Simulation summary

- Si3N4(0001) (β phase, NH2: 6.0 nm⁻², NH: 6.0 nm⁻²), C atom (in a molecule with no bond to the surface; bonded to O and Co; one of 6 alike) of intact adsorbed dicobalt hexacarbonyl tert-butylacetylene, areal coverage of 0.67 per square nanometer: HSE06 ΔSCF on r²SCAN+rVV10 geometries (remark: its lab check passed, but had no case like this; less sure, as electrons probably drifted into a level that the hole pulls down) C 1s core-level binding energy (CLBE, from the surface's pre-adsorption vacuum level, aligned to one measured peak) 292.62 eV
- monoclinic HfO2(001) after fluorination, with 7.6 F atoms/nm² in bridge sites, C atom (bonded to 2 C and N) of intact adsorbed aniline, areal coverage of 0.95 per square nanometer: r²SCAN ΔSCF on r²SCAN+rVV10 geometries (remark: its lab check passed, but had no case like this; one of several forms of this termination; the surface is metastable, as it has a lower form) C 1s core-level binding energy (CLBE, from the surface's pre-adsorption vacuum level, aligned to one measured peak) 291.38 eV
- amorphous Al2O3 with 7.2 OH per nm², C atom (in a molecule with no bond to the surface; bonded to 2 F and C; one of 2 alike) of intact adsorbed hexafluorobutadiene, coverage 0.90 per nm²: PBEsol ΔSCF on r²SCAN+rVV10 geometries (remark: its lab check passed, but had no case like this; one small patch, and a learned potential made the glass; the surface is metastable, as it has a lower form) C 1s core-level binding energy (CLBE, from the surface's pre-adsorption vacuum level, aligned to one measured peak) 294.95 eV
- bare Al(111), C atom (in C8H13Pt; bonded to 3 H and C) of the adsorbed product of the step Pt(MeCp)Me3 → Pt(MeCp)Me2* + Me*, coverage 0.91 per nm²: RPBE ΔSCF on r²SCAN+rVV10 geometries (remark: its lab check passed, but had no case like this; the product may have lower forms; the hole is probably overscreened in this small cell; a charge-transfer final state, so the main line may lie higher) BE(C 1s) relative to the Fermi edge with single-line experimental calibration 285.64 eV
- SiO2 (amorphous, 4.1 surface F per nm²), C atom (bonded to 3 H and N; one of 6 alike) of intact adsorbed HfCp(NMe2)3, areal coverage of 0.69 per square nanometer: r²SCAN ΔSCF on r²SCAN+rVV10 geometries (remark: its lab check passed, but had no case like this; one small patch, and a learned potential made the glass; the surface is metastable, as it has a lower form) C 1s core-level binding energy (CLBE, from the surface's pre-adsorption vacuum level, aligned to one measured peak) 291.33 eV
- bare Si(100), with buckled dimers (p(2×2)), C atom (in C5H5; bonded to H and 2 C, and to Si of the surface; one of 2 alike) of the adsorbed product of the step MgCp2 → Mg(C5H5)* + C5H5*, coverage 0.85 per nm²: r²SCAN ΔSCF on r²SCAN+rVV10 geometries (remark: its lab check passed, but had no case like this; the product may have lower forms; less sure, as electrons probably drifted into a level that the hole pulls down) C 1s core-level binding energy (CLBE, from the surface's pre-adsorption vacuum level, aligned to one measured peak) 290.02 eV
- clean (001) face of TiSi2 in the C54 structure, C atom (bonded to O and Mo, and to 2 Si and Ti of the surface; one of 2 alike) of intact adsorbed Mo(CO)6, areal coverage of 0.64 per square nanometer: RPBE ΔSCF on r²SCAN+rVV10 geometries (remark: its lab check passed, but had no case like this; the thin slab distorts; the surface is metastable, as it has a lower form; at best metastable, as a reacted form is lower) BE(C 1s) relative to the Fermi edge with single-line experimental calibration 284.22 eV
- bare Ta(110), C atom (in C4F2; bonded to C, and to 4 Ta of the surface) of reacted hexafluorobutadiene (split into 4 × F (on Ta) and C4F2 (on Ta)), coverage 0.81 per nm²: RPBE ΔSCF on r²SCAN+rVV10 geometries (remark: its lab check passed, but had no case like this; other products may be lower) BE(C 1s) relative to the Fermi edge with single-line experimental calibration 283.10 eV
- bare W(110), C atom (in C3NiO3; bonded to O and Ni, and to 3 W of the surface; one of 2 alike) of the adsorbed product of the step Ni(CO)4 → Ni(CO)3* + CO*, coverage 0.88 per nm²: r²SCAN ΔSCF on r²SCAN+rVV10 geometries (remark: its lab check passed, but had no case like this; the product may have lower forms) BE(C 1s) relative to the Fermi edge with single-line experimental calibration 284.59 eV
- bare RuAl (110) substrate, C atom (bonded to H and 2 C, and to Ru of the surface; one of 2 alike) of intact adsorbed RuCp2, areal coverage of 1.00 per square nanometer: RPBE ΔSCF on r²SCAN+rVV10 geometries (remark: its lab check passed, but had no case like this; partly dissociated, with a bond stretched by over 18%; at best metastable, as a reacted form is lower) BE(C 1s) relative to the Fermi edge with single-line experimental calibration 283.93 eV
- bare (111)-oriented palladium surface, C atom (bonded to 3 C, and to Pd of the surface) of intact adsorbed Ru(EtCp)2, areal coverage of 0.95 per square nanometer: PBEsol ΔSCF on r²SCAN+rVV10 geometries (remark: its lab check passed, but had no case like this; partly dissociated, with a bond stretched by over 18%) BE(C 1s) relative to the Fermi edge with single-line experimental calibration 284.17 eV
- hydroxylated (010) surface of β-Ga2O3 with OH densities of 5.8 nm⁻² (terminal) and 5.8 nm⁻² (bridging), C atom (in C3H9Si; bonded to 3 H and Si; one of 3 alike) of reacted SiMe3Cl (split into C3H9Si (on O) and Cl (on Ga)), areal coverage of 0.73 per square nanometer: r²SCAN ΔSCF on r²SCAN+rVV10 geometries (remark: its lab check passed, but had no case like this; other products may be lower) C 1s core-level binding energy (CLBE, from the surface's pre-adsorption vacuum level, aligned to one measured peak) 289.39 eV
- bare Ru(0001), C atom (in C14H18Ru; bonded to 3 H and C; one of 2 alike) of reacted Ru(EtCp)2 (rearranged), coverage 0.99 per nm²: r²SCAN ΔSCF on r²SCAN+rVV10 geometries (remark: its lab check passed, but had no case like this; other products may be lower; the hole is probably overscreened in this small cell; a charge-transfer final state, so the main line may lie higher) BE(C 1s) relative to the Fermi edge with single-line experimental calibration 285.40 eV
- Ge(100)-(2×1) with the dangling bond of every dimer atom saturated by one H, C atom (in CH3; bonded to 3 H, and to Ge of the surface) of reacted InMe3 (split into C2H6In (on Ge) and CH3 (on Ge)), areal coverage of 0.78 per square nanometer: HSE06 ΔSCF on r²SCAN+rVV10 geometries (remark: its lab check passed, but had no case like this; other products may be lower) C 1s core-level binding energy (CLBE, from the surface's pre-adsorption vacuum level, aligned to one measured peak) 289.10 eV
- wurtzite (B4) ZnO with a bare (10-10) surface, C atom (bonded to 3 H and C) of intact adsorbed EtSH, areal coverage of 0.75 per square nanometer: r²SCAN ΔSCF on r²SCAN+rVV10 geometries (remark: its lab check passed, but had no case like this; at best metastable, as a reacted form is lower) C 1s core-level binding energy (CLBE, from the surface's pre-adsorption vacuum level, aligned to one measured peak) 290.73 eV
- clean NiSi(010) (Pnma setting, b the shortest axis), C atom (bonded to H, 2 C and Ru, and to Ni of the surface) of intact adsorbed RuCp2, areal coverage of 0.89 per square nanometer: r²SCAN ΔSCF on r²SCAN+rVV10 geometries (remark: its lab check passed, but had no case like this; the thin slab distorts; the surface is metastable, as it has a lower form; partly dissociated, with a bond stretched by over 18%) BE(C 1s) relative to the Fermi edge with single-line experimental calibration 284.68 eV
- bare AlN (10-10) substrate, C atom (in C12H10Co2O6; bonded to O and Co; one of 3 alike) of reacted dicobalt hexacarbonyl tert-butylacetylene (rearranged), areal coverage of 0.59 per square nanometer: HSE06 ΔSCF on r²SCAN+rVV10 geometries (remark: its lab check passed, but had no case like this; other products may be lower; less sure, as electrons probably drifted into a level that the hole pulls down) C 1s core-level binding energy (CLBE, from the surface's pre-adsorption vacuum level, aligned to one measured peak) 292.84 eV
- bare, distorted (100) surface of cubic TaN, C atom (bonded to H, 2 C and Mg; one of 4 alike) of intact adsorbed MgCp2, areal coverage of 0.65 per square nanometer: RPBE ΔSCF on r²SCAN+rVV10 geometries (remark: its lab check passed, but had no case like this; the thin slab distorts; the surface is metastable, as it has a lower form; partly dissociated, with a bond stretched by over 18%; the slab is probably too thin, so it may be 0.4 eV off) BE(C 1s) relative to the Fermi edge with single-line experimental calibration 285.13 eV
- bare TiO2 anatase (101) surface, C atom (bonded to 2 O and C) of intact adsorbed EtCOOH, areal coverage of 0.86 per square nanometer: HSE06 ΔSCF on r²SCAN+rVV10 geometries (remark: less sure, as electrons probably drifted into a level that the hole pulls down) C 1s core-level binding energy (CLBE, from the surface's pre-adsorption vacuum level, aligned to one measured peak) 295.10 eV
- bare 4H-SiC(11-20), C atom (bonded to 3 H and O) of intact adsorbed MeOH, coverage 0.93 per nm²: HSE06 ΔSCF on r²SCAN+rVV10 geometries (remark: at best metastable, as a reacted form is lower; less sure, as electrons probably drifted into a level that the hole pulls down) C 1s core-level binding energy (CLBE, from the surface's pre-adsorption vacuum level, aligned to one measured peak) 292.24 eV, C 1s binding energy shift relative to the substrate peak 4.35 eV
- bare Mo(110), C atom (in CH3Si; bonded to 3 H and Si) of reacted SiMeCl3 (split into CH3Si (on Mo) and 3 × Cl (on Mo)), coverage 0.89 per nm²: RPBE ΔSCF on r²SCAN+rVV10 geometries (remark: its lab check passed, but had no case like this; other products may be lower) BE(C 1s) relative to the Fermi edge with single-line experimental calibration 284.11 eV
- bare bixbyite In2O3(111), C atom (bonded to H, 2 C and Hf; one of 5 alike) of intact adsorbed HfCp(NMe2)3, coverage 0.56 per nm²: r²SCAN ΔSCF on r²SCAN+rVV10 geometries (remark: its lab check passed, but had no case like this; at best metastable, as a reacted form is lower) C 1s core-level binding energy (CLBE, from the surface's pre-adsorption vacuum level, aligned to one measured peak) 289.98 eV
- bare In0.5Ga0.5As (110) substrate, C atom (bonded to 3 H and O) of intact adsorbed MeOH, areal coverage of 0.69 per square nanometer: PBEsol ΔSCF on r²SCAN+rVV10 geometries (remark: its lab check passed, but had no case like this; the alloy is an ordered stand-in; less sure, as electrons probably drifted into a level that the hole pulls down) C 1s core-level binding energy (CLBE, from the surface's pre-adsorption vacuum level, aligned to one measured peak) 291.50 eV